First-principles data

rev-vdW-DF2 predicts that Mo(PF3)6* on I-precovered Mo(110), 3.4 I nm⁻² (1.75 nm² cell) (remark: this method missed its lab check on clean surfaces; a ligand is bound by another atom than usual) has an adsorption energy E_ads (negative = bound) of -0.76 eV.

rev-vdW-DF2 gives MoCl4 on Si-terminated tetragonal MoSi2(112) with 16.9 preadsorbed Si atoms/nm² (1.24 nm² cell) (remark: the surface itself rearranges; the layer rearranges into a lower form than its reference; the layer has a lower arrangement that the search missed) a d_min(Mo–Si), adsorbate Mo to surface Si of 2.50 Å, a d_min(Cl–Si), adsorbate Cl to surface Si of 2.27 Å and a longest Mo-Cl bond length in the adsorbate of 2.61 Å.

rev-vdW-DF2 gives the band of the Mo-O stretch of O bonded to Mo (one mode per cell) at the reacting site after the step MoO2Cl2 → MoO2Cl* + Cl* on (2×2)-O/Ru(0001), 0.25 ML in hcp hollow sites (1.0 nm² cell) (remark: not checked against measurements; the product may have lower forms) an IIR per cell (E ⊥ surface) of 99 km/mol.

HSE06 predicts that Fe_Ga in monoclinic Ga2O3 (charge -1, spin 2, on the Ga site with 6 O at a mean 2.00 Å, about Cs symmetry, nucleus: Ga with 6 O at 1.95 to 2.10 Å, 3.11 Å from the atom with the most spin, mean of 2 alike) (remark: the isotropic part lacks core polarization) has a ⁶⁹Ga principal hyperfine coupling constant (smallest in magnitude) of 2.17 MHz, a middle principal value of A(⁶⁹Ga) by magnitude of 2.31 MHz and a ⁶⁹Ga principal hyperfine coupling constant (largest in magnitude) of 4.03 MHz.